DFT results

the reaction chain-C6* → CCCCC* + C* on Ni-terminated δ-Ni2Si(100) (axes b < a < c) (chain-C6: a chain of bare carbon atoms) was studied in RPBE//rev-vdW-DF2 (remark: not checked against measurements), where its reaction energy (each species adsorbed separately) equals 1.09 eV.
Within RPBE ΔSCF on r2SCAN+rVV10 geometries, a surface Ru atom (bonded to 6 Al and 4 Ru, and to Cl of the adsorbate; 0.1 Å above the adsorbate-free surface's top heavy atom; one of 2 alike) beside adsorbed atomic Cl on clean RuAl(110) (1.00 nm⁻² coverage) (remark: its lab check passed, but had no case like this; its calibration, in a metal, may not carry over) is found to have a core-level Ru 3d5/2 binding energy (from the Fermi level, calibrated to one measured line) of 278.69 eV.
Within scalar-relativistic Hartree-Fock, an isolated neutral K–I atom pair (lowest-energy electronic solution found, vs. two non-interacting atoms) (remark: not checked against measurements) is found to have an interaction energy (0.25 Å apart) of 10378.7 eV, an interaction energy (0.3 Å apart) of 6809.0 eV, an interaction energy (0.35 Å apart) of 4597.5 eV, an interaction energy (0.4 Å apart) of 3237.6 eV, an interaction energy (0.45 Å apart) of 2364.1 eV and an interaction energy (0.5 Å apart) of 1779.6 eV.
Within DD-PBE0 on HSE06 geometries, Mn_Si in silicon (charge -2, spin 5/2, about Td symmetry, nucleus: Si with 3 Si at 2.33 Å and 1 Mn at 2.43 Å, 2.43 Å from the atom with the most spin, mean of 4 alike) (remark: the isotropic part lacks core polarization) is found to have an isotropic ²⁹Si hyperfine coupling a of 15.9 MHz and an axial ²⁹Si hyperfine coupling b (A∥ = a + 2b) of -0.67 MHz.
Pt_C in 3C-silicon carbide (space group F-43m, no. 216) (charge state q = 0) was studied in HSE06 (partly with r2SCAN force constants) + T-matrix (remark: not checked against measurements; from a small supercell, whose images affect the defect strongly), where its resonant phonon-scattering frequency equals 3.2 THz.
single Y atom on suspended single-layer 1T-HfSe2 with one V_Se in the top face was studied in RPBE on r2SCAN+rVV10 geometries (remark: the same calculation in r2SCAN+rVV10 missed its lab check; a site away from the opening is lower), where its binding energy (at its deepest site, against the free atom, positive if bound) equals 3.75 eV and its energy relative to an adatom on the pristine sheet (at its deepest site) equals -0.01 eV.
Si substituting for Hf paired with an O vacancy at the 180° domain wall on (010) in polar orthorhombic (Pca2₁) Hf0.5Zr0.5O2 (DW with tetragonal motif retained and polar layers lined up, [001] layered cation order, net defect charge 0 e, frac. coords (0, 0, 0) and (0.25, -0.25, 0.25) in the nonpolar parent, O site (CN 3), 53 Å² of DW per defect) was studied in r2SCAN on r2SCAN+rVV10 geometries (remark: not checked against measurements; the defect partly reverses its neighbours), where its size of its energy difference between the two domains equals 0.336 eV.
Within HSE06 on r2SCAN+rVV10 geometries, HfO2 with the antipolar Pbca structure (polar-phase (011) in-plane lattice, ε∥ = -1%, this phase in its lowest-energy epitaxial orientation) (remark: not checked against measurements) is found to have a computed band gap of 6.10 eV.
the first transition state in the aqueous cleavage of the B-O bond of B(OH)2-OSi(OH)3 (a cluster model of borosilicate glass) by water (helped by F⁻) (3 further explicit waters, etchant at 1 mol/L, associative path; at this point: B-O forms) was studied in ωB97M-V/SMD//B3LYP-D4, where its B-O Wiberg bond order (bond to the leaving group) equals 0.90, its intrinsic atomic orbital charge on the central B equals 0.91 e, its intrinsic atomic orbital charge on the leaving O equals -0.89 e and its B-O Wiberg bond order (forming bond) equals 0.28.
Within harmonic transition-state theory on optB88-vdW//rev-vdW-DF2, Ni(acac)2* → Ni(CH3C(O)CHC(CH2)O)(acac)* + H* on Ni(111) (acac: acetylacetonate) (remark: the same calculation in rev-vdW-DF2 missed its lab check on barriers) is found to have a log10 of the forward rate constant in s⁻¹ (200 °C) of 9.8, a log10 of the forward rate constant in s⁻¹ (300 °C) of 10.5, a log10 of the forward rate constant in s⁻¹ (400 °C) of 11.0, a log10 of the backward rate constant in s⁻¹ (300 °C, per site at unit coverages) of 6.7 and a log10 of the reaction probability per collision from the gas (300 °C) of 0.0.
interstitial H in amorphous InGaZnO4 (168-atom sample no. 2, Fermi level at the conduction band minimum, against ½H2) was studied in HSE (remark: a learned potential made the glass; not checked against measurements), where its formation energy at the most stable site (charge +1) equals -0.91 eV, its formation energy at the most stable site (charge -1, counting only the hydride at -1) equals 0.68 eV and its formation energy at the most stable site (charge -1, as a hydroxyl beside two trapped electrons) equals 0.50 eV.
Within RPBE//rev-vdW-DF2, the (101) surface plane of orthorhombic titanium monosilicide (space group Pnma, no. 62) (outer planes as cut: Si/TiSi/Ti/Ti at depths of 0.0/0.4/1.4/1.8 Å, axes: 6.5 × 3.6 × 5.0 Å) (remark: not checked against measurements) is found to have a surface energy of 2.19 J/m².
The reaction NiCp2 → C10H9Ni* + H* (by C-H scission; NiCp2 = bis(cyclopentadienyl)nickel) on bare (0001) face of ruthenium (lateral cell area 1.01 nm², under 10 Pa of gas) was studied in transition-state theory on r2SCAN+rVV10 (remark: this method missed its lab check on sticking probabilities; crowded by its periodic images; the adsorbed molecule has a nearly broken bond), where its Arrhenius activation energy of the reaction from the adsorbed state (250 °C) equals 0.12 eV, its log10 of the prefactor of the reaction from the adsorbed state in s⁻¹ (250 °C) equals 12.2 and its log10 of the rate constant of the reaction from the adsorbed state in s⁻¹ (250 °C) equals 11.1.
Within HSE, Mo on Si's site in a stack of amorphous SiO2 between Mo(110) electrodes with 1.8 more O per nm² (in amorphous SiO2, 9.1 Å from the outermost electrode layer at interface 1, site with 4 O nearest neighbours, areal density 8.9×10¹³ cm⁻²) (remark: one site in one model) is found to have a charge state at the electrode's Fermi level of 0.00 e, a number of Bader electrons that the electrode gains from the defect of -0.03, a length of the Mo atom's shortest bond, to O of 1.86 Å and a Bader charge of the Mo atom of 2.36 e.
the gas-phase reaction HfI4 + Si(NH2)(OSiH3)3 → Hf(NH2)I3 + SiI(OSiH3)3 (second reactant: a molecular model of an amino group on oxide; surface modeled: silicon oxynitride) was studied in ωB97M-V//ωB97X-D3(BJ) (remark: not checked against measurements; the pair has a much lower bound form, so the molecule may stay on the site instead), where its reaction enthalpy at 298 K equals 46.3 kJ/mol, its Gibbs energy of reaction at 100 °C and 1 bar equals 30.9 kJ/mol, its Gibbs energy of reaction at 200 °C and 1 bar equals 26.6 kJ/mol, its Gibbs energy of reaction at 300 °C and 1 bar equals 22.2 kJ/mol and its Gibbs energy of reaction at 400 °C and 1 bar equals 17.7 kJ/mol.
Within harmonic transition-state theory on optB88-vdW//rev-vdW-DF2, the reaction H2O* + O* → 2 OH* on Al/Ni-terminated NiAl(110) (remark: the same calculation in rev-vdW-DF2 missed its lab check on barriers) is found to have a log10 of the forward rate constant in s⁻¹ (200 °C, per site at unit coverages) of 10.5, a log10 of the forward rate constant in s⁻¹ (300 °C, per site at unit coverages) of 10.8, a log10 of the forward rate constant in s⁻¹ (400 °C, per site at unit coverages) of 11.0 and a log10 of the backward rate constant in s⁻¹ (300 °C, per site at unit coverages) of 9.5.